Task: estimate the PW91 result for AlBN2 [P3m1] (-3.6% biaxial strain in the (0001) plane).
Answer: average ε$_{∞}$ 4.916

Task: estimate the PBEsol result for ordered In$_{0.5}$Al$_{0.5}$P$_{0.5}$As$_{0.5}$ [Pmm2, orthorhombic] ((001) plane strained biaxially by -3%) (remark: doubtful).
Answer: average ε$_{∞}$ 10.54 and long-wavelength index of refraction (isotropic average) 3.247

Task: estimate the r2SCAN+D3(BJ)-ATM result for O$_{7}$ScSi$_{2}$Y [C2, monoclinic] ((001) plane strained biaxially by +1.2%).
Answer: average ε$_{∞}$ 3.218 and long-wavelength index of refraction (isotropic average) 1.794

Q: What does PBE give for ordered Al$_{0.5}$Ga$_{0.5}$As [P3m1, trigonal] (remark: doubtful)?
A: The average ε$_{∞}$ is 11.96 and the long-wavelength index of refraction (isotropic average) is 3.458.

Task: estimate the LDA result for AlGaN$_{3}$Y [P3m1, trigonal].
Answer: average ε$_{∞}$ 6.588

Q: What does PBE+D3(BJ) give for CdS$_{2}$Sn [R3m, rhombohedral] (+0.75% [1-100] uniaxial strain) (remark: doubtful)?
A: The average ε$_{∞}$ is 9.246 and the long-wavelength index of refraction (isotropic average) is 3.041.

Q: What does LDA give for alpha-cesium chloride (under 2 GPa)?
A: The average ε$_{∞}$ is 3.326, the long-wavelength index of refraction (isotropic average) is 1.824 and the birefringence n$_{∥}$ − n$_{⊥}$ relative to the optic axis is 0.000.
Experimentally, CsCl (CsCl type, Pm-3m) at ambient pressure has an electronic permittivity of 2.6 (infrared reflectivity oscillator fit). Experimentally, CsCl (Pm-3m) at ambient pressure has a refractive index of 1.6418 (at 589 nm).

Q: What does PBEsol give for zirconium disulfide [Pca2$_{1}$, orthorhombic] (remark: doubtful)?
A: The average ε$_{∞}$ is 13.47 and the long-wavelength index of refraction (isotropic average) is 3.670.
Experiment gives ZrS2 (P-3m1) an electronic permittivity of 9.23 (in the basal plane, infrared reflectivity) and a refractive index of 1.74 (at 589 nm, least principal value).